compound  symmetry  case  method  remark  result
one Rh atom on free-standing monolayer 1H-MoS2 with Re in place of one Mo  -  -  HSE06+rVV10 on r2SCAN+rVV10 geometries  the same calculation in r2SCAN+rVV10 missed its lab check  binding energy (at its deepest site, against the free atom, positive if bound) 3.55 eV; energy relative to the free atom (at the transition state for passing through) 0.33 eV; energy relative to an adatom on the pristine sheet (at its deepest site) -0.91 eV; energy relative to an adatom on the pristine sheet (at the transition state for passing through) 2.97 eV
Nb6Zn7  R-3m  r2SCAN structure  r2SCAN+SOC + Boltzmann transport with a constant mean free path  not checked against measurements  transverse orbital magnetoresistance Δρ/ρ (averaged over three axes, with field times mean free path at 100 T nm) 5.0 %; transverse orbital magnetoresistance Δρ/ρ (averaged over three axes, with field times mean free path at 1000 T nm) 130 %; longitudinal orbital magnetoresistance Δρ/ρ (averaged over three axes, with field times mean free path at 100 T nm) 2.3 %; longitudinal orbital magnetoresistance Δρ/ρ (averaged over three axes, with field times mean free path at 1000 T nm) 35 %
cubic GaP  -  oxygen substitutional on phosphorus, charge 0, spin 1/2, about C3v symmetry, nucleus: P with 4 Ga at 2.36 Å, 5.95 Å from the atom with the most spin, mean of 3 alike  DD-PBE0 on HSE06 geometries  the isotropic part lacks core polarization  isotropic ³¹P hyperfine coupling a 52.2 MHz; axial ³¹P hyperfine coupling b (A∥ = a + 2b) 5.02 MHz
bare NiAl(110) surface  -  Cl atom (bonded to P; one of 3 alike) of intact adsorbed PCl3, coverage 1.08 per nm²  RPBE ΔSCF on r2SCAN+rVV10 geometries  its lab check passed, but had no case like this; at best metastable, as a reacted form is lower  core-level Cl 2p3/2 binding energy (from the Fermi level, calibrated to one measured line) 199.06 eV
AlN  P63mc  ordered alloy with Sn on 1 of 8 Al sites, wurtzite structure, neutral Al7SnN8 cell of symmetry P3m1, in shear on (10-10) along [-12-10], other stresses relaxed  r²SCAN  run without spin, though a magnetic state lies lower at the highest stress  true shear stress (at 17.5% shear strain) 15.4 GPa; true shear stress (at 21% shear strain) 17.1 GPa; true shear stress (at 24.5% shear strain) 17.9 GPa; true shear stress (at 26.2% shear strain) 17.9 GPa; true shear stress (at 28% shear strain) 16.9 GPa
isolated Sc⁰–Br⁰ atom pair  -  lowest electronic state found  scalar-relativistic r2SCAN  -  highest occupied orbital energy (0.25 Å apart) -4.45 eV; highest occupied orbital energy (0.3 Å apart) -4.08 eV; highest occupied orbital energy (0.35 Å apart) -3.90 eV; highest occupied orbital energy (0.4 Å apart) -4.17 eV; highest occupied orbital energy (0.45 Å apart) -5.30 eV; highest occupied orbital energy (0.5 Å apart) -5.01 eV
hydroxylated (-111) face of monoclinic-phase HfO2 bearing 2.3 terminal and 2.3 bridging OH groups per square nanometer  -  C atom (in C7H12HfNO; bonded to 3 H and N; one of 2 alike) of the adsorbed product of the step O-Hf(C5H5)(NMe2)2* + H2O → O-Hf(C5H5)(NMe2)(OH)* + HNMe2 (earlier: HfCp(NMe2)3 binds at O-H and loses NMe2 as HNMe2), coverage 0.76 per nm²  r2SCAN ΔSCF on r2SCAN+rVV10 geometries  its lab check passed, but had no case like this; the product may have lower forms  core-level C 1s binding energy (from the vacuum level of the adsorbate-free surface, calibrated to one measured line) 290.16 eV
interstitial hydrogen in amorphous gallium zinc oxide (Ga:Zn = 1:1)  -  162-atom sample no. 1, Fermi level at the conduction band minimum, against ½H2  DD-PBE0  a learned potential made the glass; the activation energy is too high, to judge by measurements  lowest formation energy plus long-range migration barrier (charge +1) 1.45 eV